[r2SCAN] RuCo2Pt5Ni2 (space group P2/m): net magnetic moment = 0.9 μB/atom
[r2SCAN] monoclinic V₃Pb₂O₈ (space group C2/m, monoclinic): net magnetic moment = 0.2 μB/atom
[HISS] CoPd3 (space group Cmmm): net magnetic moment = 0.8 μB/atom; vs experiment: CoPd3 (phase not stated): saturation moment per atom 0.84 μB
[HSE12] rhombohedral Cr₂Ti₂HfN₅ (space group R3m, rhombohedral), (0001) plane strained biaxially by +2.4%: net magnetic moment = 0.5 μB/atom